{"compound": "the gas-phase dissociative ionization e⁻ + Ir(CO)2 → Ir(CO) + CO⁺ + 2 e⁻", "method": "r2SCAN-D4//ωB97X-D3(BJ)", "remark": "not checked against measurements", "thermodynamic energy threshold E_thr at 0 K [eV]": 16.09}
{"compound": "the gas-phase dissociative electron attachment e⁻ + MoF5(SMe) → MoF5 + SMe⁻", "method": "r2SCAN-D4//ωB97X-D3(BJ)", "remark": "not checked against measurements", "thermodynamic energy threshold E_thr at 0 K [eV]": 0.04}
{"compound": "the gas-phase dissociative electron attachment e⁻ + MeSO3H → SO2(OH)⁻ + CH3", "system": "parent molecule: methanesulfonic acid", "method": "PBE0-D3(BJ)//ωB97X-D3(BJ)", "remark": "not checked against measurements", "thermodynamic energy threshold E_thr at 0 K [eV]": 0.14}
{"compound": "gas-phase dissociative electron attachment e⁻ + BMe3(AsH3) → BMe2(AsH3) + CH3⁻", "method": "r2SCAN-D4//ωB97X-D3(BJ)", "remark": "not checked against measurements", "thermodynamic energy threshold E_thr at 0 K [eV]": 3.70}
{"compound": "gas-phase dissociative electron attachment e⁻ + SiMe3(O2CH) → SiMe2(O2CH)⁻ (rearranged) + CH3", "method": "ωB97M-V//ωB97X-D3(BJ)", "remark": "not checked against measurements", "thermodynamic energy threshold E_thr at 0 K [eV]": 2.49}
{"compound": "gas-phase dissociative ionization e⁻ + Fe(acac)2 → Fe(acac)⁺ + acac + 2 e⁻", "system": "acac: acetylacetonato", "method": "B2GP-PLYP-D3(BJ)//ωB97X-D3(BJ)", "remark": "not checked against measurements", "thermodynamic energy threshold E_thr at 0 K [eV]": 11.16}
{"compound": "the gas-phase dissociative ionization e⁻ + POI2 → PI2 + O⁺ + 2 e⁻", "method": "B2GP-PLYP-D3(BJ)//ωB97X-D3(BJ)", "remark": "not checked against measurements", "thermodynamic energy threshold E_thr at 0 K [eV]": 18.47}
{"compound": "Rh(CO)3⁻ + NO channel of dissociative attachment to Rh(CO)3(NO) in the gas phase", "method": "r2SCAN-D4//ωB97X-D3(BJ)", "remark": "not checked against measurements", "thermodynamic energy threshold E_thr at 0 K [eV]": -0.58}
{"compound": "the gas-phase ion-pair formation e⁻ + SnCl(NH2)3 → Sn(NH2)3⁺ + Cl⁻ + e⁻", "method": "r2SCAN-D4//ωB97X-D3(BJ)", "remark": "not checked against measurements; a structure keeps a stray imaginary mode", "thermodynamic energy threshold E_thr at 0 K [eV]": 7.00}
{"compound": "gas-phase dissociative electron attachment e⁻ + iPrOH → iPr + OH⁻", "system": "parent molecule: isopropanol", "method": "r2SCAN-D4//ωB97X-D3(BJ)", "remark": "not checked against measurements", "thermodynamic energy threshold E_thr at 0 K [eV]": 2.09}
{"compound": "the gas-phase ion-pair formation e⁻ + AsMe2(iPr) → AsMe2⁻ + iPr⁺ + e⁻", "method": "r2SCAN-D4//ωB97X-D3(BJ)", "remark": "not checked against measurements", "thermodynamic energy threshold E_thr at 0 K [eV]": 9.12}
{"compound": "non-resonant production of the C⁺/Cl⁻ ion pair by electron impact on gaseous CCl", "method": "PBE0-D3(BJ)//ωB97X-D3(BJ)", "remark": "not checked against measurements", "thermodynamic energy threshold E_thr at 0 K [eV]": 12.30}
{"compound": "gas-phase reaction e + GeCl3(OSiH3) → GeCl2(OSiH3) + Cl⁺ + 2e", "method": "B2GP-PLYP-D3(BJ)//ωB97X-D3(BJ)", "remark": "not checked against measurements", "thermodynamic energy threshold E_thr at 0 K [eV]": 16.75}
{"compound": "the gas-phase ion-pair formation e⁻ + TaHCl2 → TaCl2⁺ + H⁻ + e⁻", "method": "ωB97M-V//ωB97X-D3(BJ)", "remark": "not checked against measurements", "thermodynamic energy threshold E_thr at 0 K [eV]": 10.11}
{"compound": "gas-phase dissociative electron attachment e⁻ + CF3CF=CH2 → CF3⁻ + CH2=CF", "system": "parent molecule: 2,3,3,3-tetrafluoropropene", "method": "B2GP-PLYP-D3(BJ)//ωB97X-D3(BJ)", "remark": "not checked against measurements", "thermodynamic energy threshold E_thr at 0 K [eV]": 2.84}
{"compound": "gas-phase ion-pair formation e⁻ + Se(NMe2)(OH) → Se(OH)⁻ + NMe2⁺ + e⁻", "method": "B2GP-PLYP-D3(BJ)//ωB97X-D3(BJ)", "remark": "not checked against measurements; a ground state's spin is unsure; the ion is taken intact, though it has a lower isomer", "thermodynamic energy threshold E_thr at 0 K [eV]": 9.36}